Simulation summary

crystal & symmetry & case & method & remark & electron band mass [mₑ] & expt. \\
\hline
GaAl2N3 & P3m1 & +0.75% biaxial strain in the (10-10) plane & PBE+D3(BJ) & - & 0.24 & - \\
Li2TaSbO6 & R3 & - & PW91 & - & 0.69 & - \\
Ba2ScTaO6 & Pmm2 & - & rSCAN & - & 0.60 & - \\
brizziite (sodium antimonate) & - & (0001) plane strained biaxially by -1% & r2SCAN & - & 0.41 & - \\
HgClI & P-4m2 & - & LDA & doubtful: it relaxed to a cell whose proportions differ from the given one's by over 8% & 0.16 & - \\
Li3TaNb2O9 & Cmmm, no. 65 & - & PBEsol & - & 0.40 & - \\
aluminum antimonide & - & (001) plane strained biaxially by +1% & r2SCAN & doubtful: the result may have an error that comes from the set-up or the analysis & 0.32 & unstrained AlSb (F-43m): electron mass = 0.3 m_e (optical) \\
ordered Hf0.25Zr0.75O2 & C222, no. 21 & - & r2SCAN & - & 0.66 & - \\